Simulation summary

At the PBEsol on HSE06 geometries level, the H–N complex (H(i)–N(O)) in α-quartz SiO2 (charge -1, spin 1/2, about C1 symmetry, nucleus: O with 2 Si at 1.60 to 1.62 Å, 3.63 Å from the atom with the most spin) (remark: this charge is never the stable one) shows a ¹⁷O Fermi contact term of -18.8 MHz, an axial component of the ¹⁷O hyperfine tensor, (A∥ − A_iso)/2 of -0.35 MHz, a ¹⁷O quadrupolar coupling constant CQ of -5.04 MHz and a net spin within the atom's Voronoi cell of 0.007 electrons.